Computed values

Y2PtSi [Amm2], (010) surface, 9.9 Å film; r2SCAN; mean nearest-neighbour distance 2.732 Å; slab thickness d between the centres of the outermost atoms 8.191 Å; minimum distance between any two atoms 2.379 Å
Ba2Pt [R-3m], (11-20) surface, 6.8 Å film; PBEsol; theoretical energy band gap 0.00 eV